Calculated properties

crystal & space group & system & method & remark & result \\
\hline
Zr2Ti2CrN5(110) surface & I4mm & film thickness 8.7 Å & GGA-PBEsol & not the ground state & magnetic moment 0.26 Bohr magnetons per atom \\
NbIrB3 & Cmcm & - & r²SCAN & - & ΔEf -0.52 eV per atom \\
Ga5Al3Se7S & P3m1 & P_Se (site 3 of 7), P doping level: 3.57% & EV93 & - & total spin magnetic moment of the cell 1.006 Bohr magnetons; maximum atom-resolved spin moment 0.208 Bohr magnetons \\
SnGe5 & C2221 & N substituting for Ge (site 2 of 4), 1 in 20 & GGA-PBEsol & doubtful: it relaxed to a cell whose proportions differ from the given one's by over 8% & mean density of states in a window of roughly ±0.4 eV centred on EF 0.148 states/eV per atom \\
Pt4Cu2Al9 & P-1 & Mn_Cu, substitution level 1/4 & PET-OMat-S (machine-learned potential) & - & energy of substitution 0.00 eV \\
TiRuBi2O8 & Amm2 & - & DFT-LDA & doubtful: it includes the strain energy of another functional's geometry & RuBiO4–TiBiO4 mixing energy (Cmcm endmembers as reference) -47.10 meV atom⁻¹ \\
Hf2Pt2InBi & I-42d & Bi_Pt (q = 0), 24-atom host supercell, chemical potentials taken from the elemental phases & DFT-LDA & doubtful: it includes the strain energy of another functional's geometry & E_f 5.33 eV \\
C40 niobium disilicide & P6222 & - & GGA-PBEsol & - & mean density of states in a window of roughly ±0.2 eV centred on EF 0.394 states/eV per atom \\
MoFe4 & I4/m & - & PBEsol+DMFT & - & largest persistent d-electron local moment in the paramagnet 1.688 Bohr magnetons; max. d-shell μ_inst 2.306 Bohr magnetons \\
MgCu2GeSe4 & I-42m & (100) surface, 5.7 Å film & r²SCAN & - & E_surf 0.44 J/m^2 \\
MnAu5Al & P4/mmm & Au_Mn (q = 0), 28 atoms/cell & AM05 & - & mean density of states in a window of roughly ±0.4 eV centred on EF 0.348 states/eV per atom; spin polarisation near the Fermi level -6.35 %; total spin magnetic moment of the cell 4.438 Bohr magnetons; maximum atom-resolved spin moment 4.320 Bohr magnetons \\
beta-lead dioxide(001) surface & - & film thickness 8.5 Å & PBEsol+D3(BJ) & doubtful: it includes the strain energy of another functional's geometry & E_surf 1.62 J/m^2 \\
YSi3 & I4/mmm & - & r²SCAN+rVV10 & - & mean density of states in a window of roughly ±0.4 eV centred on EF 0.334 states/eV per atom \\
Mg4LaZn & Pmma & V_Mg (q = 0) (next to 2 La, 8 Mg and 2 Zn), 24 atoms/cell & HSE & - & mean density of states in a window of roughly ±0.4 eV centred on EF 0.505 states/eV per atom \\
15R-SiC & R3m & Ir substituting for Si (site 2 of 5), 1 in 20 & r²SCAN+D3(BJ)-ATM & doubtful & total spin magnetic moment of the cell 0.219 Bohr magnetons; maximum atom-resolved spin moment 0.071 Bohr magnetons \\
RhSn2 & I4/mcm & As substituting for Sn, 1 in 16 & N12 & doubtful: it includes the strain energy of another functional's geometry & energy of substitution 0.65 eV \\
CaMg5Pt6 & Cmmm & - & PET-MAD-S 1.6 (machine-learned potential) & - & average volume per atom 16.4 Å^3/atom \\
ZrTa4C3 & P63/mmc & - & rSCAN & - & mean density of states in a window of roughly ±0.4 eV centred on EF 0.460 states/eV per atom \\
D019 WCo3 & P63/mmc & Zn_W, Zn doping level: 16.7% & HSE & - & mean density of states in a window of roughly ±0.4 eV centred on EF 0.366 states/eV per atom; spin polarisation near the Fermi level 24.66 %; total spin magnetic moment of the cell 18.4 Bohr magnetons; maximum atom-resolved spin moment 1.488 Bohr magnetons \\
Sc2Hf3N4 & P-3m1 & (10-10) surface, 11.0 Å film & SG4 & - & mean density of states in a window of roughly ±0.2 eV centred on EF 0.501 states/eV per atom \\
HfRu2Ge(110) surface & Fm-3m & film thickness 8.8 Å & SevenNet-0 (machine-learned potential) & - & E_surf 1.48 J/m^2 \\
Th2Ge & I4/mcm & (101) surface, 9.3 Å film & r²SCAN & - & average nearest-neighbor distance 3.071 Å; extent of the slab's atomic coordinates along the surface normal 7.490 Å; shortest interatomic contact 2.901 Å \\
Mg2Zr6Co3Ru5 & Pm & - & SOGGA & doubtful: it includes the strain energy of another functional's geometry & MgZr3Ru4–MgZr3Co4 mixing energy (R-3m endmembers as reference) -17.21 meV atom⁻¹ \\
Ru2Rh3Pt4(100) surface & C2/m & film thickness 16.4 Å & r²SCAN+SOC & - & WF 5.04 eV \\
LaRhGa5 & P4/mmm & La_i (q = 0), 28-atom host supercell, chemical potentials taken from the elemental phases & GGA-PBEsol & - & E_f -1.66 eV \\
CaBiO2I & Cmcm & (110) surface, 20.9 Å film & TM & - & electron affinity 2.41 eV \\
MgCd2Se3 & C2/m & - & HISS+SOC & - & calculated minimum direct band gap 1.200 eV \\
AgAt & F-43m & (110) surface, 11.7 Å film & optB86b-vdW & doubtful: the cells may differ in a second way, such as a distortion that only some of them made, so their differences needn't come from the stated change & electron affinity 4.75 eV \\
kesterite-type CZTS & - & P_Zn, substitution level 1/4 & GGA-PBEsol & - & energy of substitution 3.15 eV \\
HfZrCuSi4(001) surface & Cmcm & film thickness 9.1 Å & HSE & - & WF 4.42 eV \\
CoGaGe(110) surface & F-43m & film thickness 9.8 Å & r²SCAN & - & average nearest-neighbor distance 2.391 Å; extent of the slab's atomic coordinates along the surface normal 7.900 Å; shortest interatomic contact 2.371 Å \\
TiSn3S8 & C2/m & - & rVV10 & doubtful: it relaxed to a cell whose proportions differ from the given one's by over 8% & mean density of states in a window of roughly ±0.4 eV centred on EF 0.197 states/eV per atom \\